[r2SCAN] In₇GeIrO₈ in F4̄3m, 3d core orbital of indium, reference: indium, in space group 139: electron binding energy with the valence band edge E_v taken as zero = 443.35 eV, core-level binding energy shift = -0.55 eV, initial-state contribution to the core-level shift = -1.69 eV, screening contribution to ΔE_B = 1.14 eV
[HSE06] chalcopyrite CdGeAs₂, 3d5/2 core orbital of cadmium: electron binding energy with the valence band edge E_v taken as zero = 402.26 eV
[HSE06] Mg₂SnSiP₄ in I4̄, 3d5/2 core orbital of tin: electron binding energy with the valence band edge E_v taken as zero = 482.22 eV
[HSE06] Ga₂Te₃ in Cc, 2p3/2 core orbital of gallium: electron binding energy with the valence band edge E_v taken as zero = 1114.28 eV
[HSE06] SrTa2O6 in Pnma, Sr 3d5/2 core level: electron binding energy with the valence band edge E_v taken as zero = 128.96 eV
[r2SCAN] pre-perovskite PbTiO₃, 4f core orbital of lead, reference: lead, in space group 225: electron binding energy with the valence band edge E_v taken as zero = 136.28 eV, core-level binding energy shift = -0.62 eV, initial-state contribution to the core-level shift = -2.18 eV, screening contribution to ΔE_B = 1.56 eV
[HSE06] MnSe in P6₃mc, 2p3/2 core orbital of manganese: electron binding energy with the valence band edge E_v taken as zero = 637.88 eV
[HSE06] Al₂WO₆ in P4₂/mnm, 4f7/2 core orbital of tungsten: electron binding energy with the valence band edge E_v taken as zero = 33.46 eV